{"formula": "tetragonal (P42/nmc) ZrO2 with Ga on 12.5% of the cation sites and compensating vacancies on 3.12% of the O sites", "case": "stress-free, one quasi-random Zr28Ga4O62 cell", "xc": "r²SCAN+rVV10", "remark": "this method missed its lab check; the polar phase is strongly distorted; the tetragonal cell is distorted, and is tetragonal only on average", "ΔE relative to the polar Pca2_1 phase [meV per formula unit]": -38.5}